Calculated properties

Task: estimate the DFT (LDA) result for trigonal B2NP [P3m1] (-0.5% axial strain in the [1-100] direction) (remark: without LO-TO splitting).
Answer: top zone-centre optical mode 1005 cm-1

Task: estimate the HSE06+SOC result for zinc-blende SiGe [F-43m].
Answer: calculated electronic band gap 1.10 eV
As measured, Si0.5Ge0.5 (alloy, amorphous) has an optical gap of 1.45 eV (film, hydrogenated a-Si,Ge:H, about 50 at.% Ge, glow discharge, Tauc plot).

Task: estimate the DFT-PBEsol result for rhombohedral GaIn3O6 [R3] (under biaxial strain of +2.4% in the (11-20) plane).
Answer: lattice parameter c 14.56 Å, ρ_calc 6.934 g cm⁻³, average nearest-neighbor distance 2.054 Å, shortest In–neighbor distance in the first coordination shell 2.108 Å, longest center-to-vertex distance in the In coordination polyhedron 2.334 Å and strain along the (11-20) plane normal -2.162 %

Task: estimate the DFT-PBEsol result for cubic CdSe4V2 [Fd-3m] (fixed CdCr2Se4 cell).
Answer: calculated electronic band gap 0.00 eV